DFT results

[r2SCAN] MoS2: monolayer MoS2 with 2 O and 2 H added, and 2 S removed, structure 515a24: energy change from the start = -2.76 eV
[VASP (PBE, full mesh)] Se–Ga in 1.9 µm of silicon, doped to 2e14 cm⁻³: VBM-referenced energy of the first level = 0.792 eV, position of the last level below the conduction band minimum (CBM) = 0.363 eV, log₁₀ of the dark current density J_dark = -18.2 A/cm²
[r2SCAN] AcPdGe (space group #194): computed VBM–CBM gap = 0.00 eV
[r2SCAN+rVV10] K2SiS3 (space group #12): ρ = 2.11 g/cm3, decomposition energy (negative if stable) = -30 meV atom⁻¹, cohesive energy of the solid = 3.96 eV per atom